At the PET-OMAD-S (machine-learned potential) level, orthorhombic Sn₅Hg₂Se₃Te₄ (space group No. 44) shows an energy of formation of -0.27 eV per atom.
At the r²SCAN level, monoclinic Co₂Ag₃Al₂ (space group No. 12) (-2.4% biaxial strain in the (001) plane) shows a density of states within about 0.2 eV of the Fermi level of 0.549 states/eV per atom, an energy relative to the unstrained cell of 6.234 meV/atom and a mean in-plane stress, positive in tension of -3.039 GPa.
According to r²SCAN, RuPt6Ni (space group P4/mmm) has a density of 18.75 g/cm³, a mean distance to the nearest neighbour of 2.738 Å, a lattice constant a of 3.885 Å, a lattice constant c of 7.808 Å and a mean distance from the Pt site to its 12 nearest neighbours of 2.752 Å.
According to HISS, Mn2GeI6 (space group C2/m) has a net moment of 1.11 μB per atom.
According to DFT-LDA, monoclinic Cd₂Zr₃O₈ (space group No. 12) (+1.5% biaxial strain in the (010) plane) has a calculated smallest direct gap of 3.102 eV.
At the GGA-PBEsol level, orthorhombic Cs₃KPd₂H₄ (space group No. 38) (remark: doubtful) shows a mean electronic relative permittivity of 5.367 and a long-wavelength refractive index (mean over directions) of 2.317.
According to OFR2, monoclinic VPtS₂Se₂ (space group No. 6) (remark: doubtful: it includes the strain energy of another functional's geometry) has an energy of formation of -0.61 eV per atom.
At the rMS-RPBEl level, Li2UO3 (space group C2/m) shows a largest spin moment on one atom of 1.982 μB.
At the r2SCAN+D3(BJ) level, petzite (Ag₃AuTe₂) (remark: doubtful: it includes the strain energy of another functional's geometry) shows an energy of formation of -0.08 eV per atom.
According to GGA-PBE, Ho4Mn4In7 (space group I4/mmm) has a volume of 22.7 Å³ per atom.
According to vdW-DF3-opt1, CdCN2 (space group R-3m) (-2.4% biaxial strain in the (0001) plane, other dimensions held) has a mean electron mass of 0.71 electron masses.
At the r2SCAN+rVV10 level, Fe2Co3Pt (space group P-3m1) (+2.4% uniaxial strain along [0001]) shows a density of states within about 0.2 eV of the Fermi level of 0.699 states/eV per atom, a spin polarisation near the Fermi level of -64.23 % and a largest spin moment on one atom of 2.924 μB.
At the MACE-MPA-0 (machine-learned potential) level, tetragonal SrPbSn₂O₆ (space group No. 132) shows a volume of 13.8 Å³ per atom.
At the DFT-LDA level, tetragonal PbSnTe₂ (space group No. 123) shows a volume of 32.0 Å³ per atom.
At the rVV10 level, monoclinic HfReSe₃Te (space group No. 6) shows a density of states within about 0.4 eV of the Fermi level of 0.652 states/eV per atom.
At the B1WC level, trigonal Ba₂CN₂H₂ (space group No. 164) shows a calculated band gap of 3.97 eV.